First-principles data

LAK predicts that an extra H atom at an interstitial site in an amorphous HfO2 stack between TiN(001) electrodes, O-enriched by 5.2 per nm² (depth in electrode 3.2 Å (from interface 1), sheet density 8.6×10¹³ cm⁻²) (remark: one site in one model; not checked against measurements) has a ΔEf at the gate-electrode Fermi level, H2 molecules as reference of 2.40 eV.